First-principles data

crystal & space group & method & result \\
\hline
Tl$_{2}$PbPu$_{3}$O$_{12}$ & C2, monoclinic & r2SCAN & Pu–O nearest-neighbor distance 1.80 angstrom; Pb–O nearest-neighbor distance 2.64 angstrom; Tl–O nearest-neighbor distance 2.66 angstrom \\
C$_{8}$H$_{16}$N$_{2}$O$_{8}$S$_{2}$ & P2$_{1}$/c, monoclinic & r²SCAN+rVV10 & H–O nearest-neighbor distance 1.02 angstrom; H–N nearest-neighbor distance 1.06 angstrom; C–H nearest-neighbor distance 1.09 angstrom; C–N nearest-neighbor distance 1.34 angstrom; O–S nearest-neighbor distance 1.45 angstrom \\